Simulation summary

RuO4 adsorbed on a full inhibitor layer of HCOOH (bound by HCOOH + OH* → CHO2* + H2O; 4.1 per nm²) on amorphous SiO2 surface bearing 4.1 OH groups per nm² (cell footprint 1.45 nm²) was studied in r2SCAN+rVV10 (remark: not checked against measurements; one patch of a glass that a learned potential made; the slab has a lower form), where its molecular adsorption energy, E(surface + molecule) − E(surface) − E(molecule) equals -0.73 eV.